SiF2(ads) on Si0.5Ge0.5(100)-(2×1)-H, with two H per dimer, one on each atom, not dissociated, surface concentration 0.82E14 cm-2
functional: HSE06-D3//r2SCAN+rVV10
remark: not checked against measurements; one random arrangement of the alloy; at best metastable, as a reacted form is lower in r2SCAN+rVV10
adsorption energy E_ads (negative = exothermic): -0.48 eV

Zr(NMe2)4 adsorbed on hydroxylated anatase TiO2(001), with 4.7 terminal OH per nm², not dissociated, surface concentration 0.78E14 cm-2
functional: RPBE-D3//r2SCAN+rVV10
remark: not checked against measurements; the real surface's reconstruction is left out; at best metastable, as a reacted form is lower in r2SCAN+rVV10
adsorption energy E_ads (negative = exothermic): -1.66 eV

In(acac)3 adsorbed on hydroxylated wurtzite ZnO(0001), with 5.6 bridging OH per nm², not dissociated, surface concentration 0.69E14 cm-2
functional: RPBE-D3//r2SCAN+rVV10
remark: not checked against measurements; partly dissociated, with a bond stretched by over 18%; the slab has an unscreened polarization field; a bond of the surface opens
adsorption energy E_ads (negative = exothermic): -2.35 eV

SiH(NMe2)3 adsorbed on bare RuAl(110), not dissociated, surface concentration 1.00E14 cm-2
functional: vdW-DF2
remark: the same calculation in r2SCAN+rVV10 missed its lab check; at best metastable, as a reacted form is lower in r2SCAN+rVV10
adsorption energy E_ads (negative = exothermic): -0.72 eV

atomic Br adsorbed on Si(100)-(2×1), with one Cl on each dimer atom, 0.85 adsorbates per nm²
functional: HSE06-D3//r2SCAN+rVV10
remark: not checked against measurements; a bond of the surface opens
adsorption energy E_ads (negative = exothermic): -1.02 eV
ΔE_ads relative to ½ Br2(g): 0.13 eV

CO on the (111) surface of iridium precovered with 3.9 carbon atoms per nm², A = 1.03 nm²
functional: RPBE//rev-vdW-DF2
remark: the same calculation in rev-vdW-DF2 missed its lab check on clean surfaces; the search may have missed a lower arrangement of the layer
E_ads (negative if bound): -1.60 eV
coverage-induced change in adsorption energy from the clean surface (positive if weaker): 0.20 eV

Hacac adsorbed on Si-terminated MnP-type RhSi(011) (axes b < a < c), Hacac: acetylacetone (enol)
functional: r2SCAN+rVV10//rev-vdW-DF2
remark: the same calculation in rev-vdW-DF2 missed its lab check
E_ads (negative if bound): -1.68 eV
formation energy taking CH4(g), H2O(g) and H2(g) as reference states: 4.34 eV

surface-bound H2O on silicon-terminated tetragonal MoSi2(112)
functional: optB88-vdW//rev-vdW-DF2
remark: the same calculation in rev-vdW-DF2 missed its lab check
E_ads (negative if bound): -0.42 eV

hydroxylated monoclinic HfO2(-111) with 2.3 terminal OH, 2.3 bridging OH and 2.3 H2O per nm², with SiCl4 adsorbed, not dissociated, surface concentration 0.76E14 cm-2
functional: r2SCAN+rVV10
remark: not checked against measurements; at best metastable, as a reacted form is lower in r2SCAN+rVV10; a bond of the surface opens
adsorption energy E_ads (negative = exothermic): -1.47 eV

Ni(acac)2 adsorbed on Ni/Si-terminated NiSi(111) precovered with 2.6 H per nm², 1.54 nm² cell, acac: acetylacetonate
functional: optB88-vdW//rev-vdW-DF2
remark: the same calculation in rev-vdW-DF2 missed its lab check on clean surfaces
E_ads (negative if bound): -2.26 eV

B2H6 on clean α-Al2O3(0001), not dissociated, surface concentration 0.73E14 cm-2
functional: r2SCAN+rVV10
remark: not checked against measurements
adsorption energy E_ads (negative = exothermic): -0.66 eV

EtI adsorbed on TiN(111), with a full layer of O in the places of the next N, and H on one O in three, not dissociated, surface concentration 1.08E14 cm-2
functional: rev-vdW-DF2
remark: not checked against measurements; an idealized termination
adsorption energy E_ads (negative = exothermic): -0.52 eV

CO2/Ge(100) adsorption system, bare p(2×2) substrate with buckled dimers, not dissociated, surface concentration 0.78E14 cm-2
functional: rev-vdW-DF2//r2SCAN+rVV10
remark: the same calculation in r2SCAN+rVV10 missed its lab check
adsorption energy E_ads (negative = exothermic): -0.21 eV

TiBr4 adsorbed on α-cristobalite SiO2(101) with 4.9 single silanols per nm², coverage 0.61 per nm², intact
functional: RPBE-D3//r2SCAN+rVV10
remark: the same calculation in r2SCAN+rVV10 missed its lab check
adsorption energy E_ads (negative = exothermic): -0.52 eV

BuOH adsorbed on diamond(100)-(2×1), with one H on each dimer atom, not dissociated, surface concentration 0.99E14 cm-2
functional: RPBE-D3//r2SCAN+rVV10
remark: not checked against measurements
adsorption energy E_ads (negative = exothermic): -0.39 eV

AlEt3 adsorbed on 4H-SiC(0001), with one OH on each top Si atom, not dissociated, surface concentration 1.02E14 cm-2
functional: r2SCAN+rVV10
remark: not checked against measurements; an idealized termination; counts from the monomer, though the vapour can be largely dimers
adsorption energy E_ads (negative = exothermic): -0.95 eV